Simulation summary

transition-state theory on ωB97M-V//r²SCAN+rVV10 gives HfCl4 adsorbed on a full inhibitor layer of phenol (bound by phenol + OH* → C6H5O* + H2O; 4.1 per nm²), less one molecule per cell, on a-SiO2 slab with 4.1 surface OH per nm² (supercell area of 1.45 nm²) (remark: not checked against measurements; one patch of a glass that a learned potential made; the slab has a lower form; with estimated vibrations) an activation energy for molecular desorption from the Arrhenius equation at 250 °C of 0.58 eV, a log10 of the molecular desorption rate constant in s⁻¹ at 150 °C of 9.5, a log10 of the molecular desorption rate constant in s⁻¹ at 250 °C of 10.9 and a log10 of the molecular desorption rate constant in s⁻¹ at 350 °C of 11.8.

ωB97M-V//r²SCAN+rVV10 gives the reaction [C6H6N]* + HfCpCl3 → Cl* + [C6H6N]Hf(C5H5)Cl2 (HfCpCl3 = trichloro(cyclopentadienyl)hafnium) at a full inhibitor layer of aniline (bound by aniline + OH* → C6H6N* + H2O; 4.2 per nm²), less one molecule per cell, on a-HfO2 slab with 6.7 surface OH per nm² (supercell area of 1.19 nm²) (remark: not checked against measurements; from a constrained structure, not a true saddle; one patch of a glass that a learned potential made) a saddle-point energy relative to the isolated reactants of -0.13 eV and an activation barrier from the adsorbed state of 0.82 eV.

transition-state theory on rev-vdW-DF2//r²SCAN+rVV10 predicts that the reaction [C7H8N]* + Ru(EtCp)2 → EtCp* + [C7H8N]Ru(EtCp) (Ru(EtCp)2 = bis(ethylcyclopentadienyl)ruthenium) at a full inhibitor layer of p-toluidine (bound by toluidine → C7H8N* + ½ H2; 5.6 per nm²), less one molecule per cell, on clean TiN(100) surface (surface cell area 1.78 nm², p = 10 Pa) (remark: not checked against measurements; a surface atom is drawn up, over an unknown barrier; an inhibitor lifts off the surface, over an unknown barrier; from a constrained structure, not a true saddle; its electronic state is in doubt; the final products' energy is unknown; with estimated vibrations) has a log₁₀ of the net reaction rate per surface site (s⁻¹) at 150 °C, side reactions ignored of -78.7, a log₁₀ of the net reaction rate per surface site (s⁻¹) at 250 °C, side reactions ignored of -63.8 and a log₁₀ of the net reaction rate per surface site (s⁻¹) at 350 °C, side reactions ignored of -53.7.

transition-state theory on r²SCAN+rVV10 predicts that the reaction Ru(tmm)(CO)3 → Ru(tmm)(CO)2* + CO* (Ru(tmm)(CO)3 = tricarbonyl(trimethylenemethane)ruthenium) at a full inhibitor layer of (tert-butyl)(dimethylamino)dimethylsilane (bound by SiMe2(tBu)(NMe2) → SiC8H20N* + ½ H2; 1.9 per nm²) on bare ruthenium(0001) (surface cell area 1.57 nm², p = 10 Pa) (remark: not checked against measurements; from a constrained structure, not a true saddle; the inhibitors move aside, over an unknown barrier; the rate leaves out the wait in a deeper state, so may be far too fast; the top may be a constrained point on the way into the layer; with estimated vibrations) has a log₁₀ of the net reaction rate per surface site (s⁻¹) at 150 °C, side reactions ignored of -12.6, a log₁₀ of the net reaction rate per surface site (s⁻¹) at 250 °C, side reactions ignored of -10.5 and a log₁₀ of the net reaction rate per surface site (s⁻¹) at 350 °C, side reactions ignored of -9.1.

r²SCAN+rVV10 gives the reaction C6H13F3NSi* → C3H4F3* + C3H9NSi* at a full inhibitor layer of (dimethylamino)dimethyl(3,3,3-trifluoropropyl)silane (bound by SiMe2(C2H4CF3)(NMe2) → SiC6H13NF3* + CH3*; 1.3 per nm²) on bare tungsten(110) (supercell area of 1.48 nm²) a dTS(Si–C) of the bond cleaved in the reaction of 2.47 Å, a TS imaginary frequency (lower bound) of 263 cm⁻¹ and a zero-point energy (ZPE) correction to the activation barrier of -0.04 eV.

r²SCAN+rVV10 predicts that HfCl4 adsorbed on a full inhibitor layer of butanethiol (bound by BuSH → C4H9S* + ½ H2; 5.6 per nm²), less one molecule per cell, on bare Cu(110) (1.08 nm² cell) (remark: not checked against measurements) has an adsorption energy for molecular (undissociated) adsorption, negative if favorable of -0.49 eV.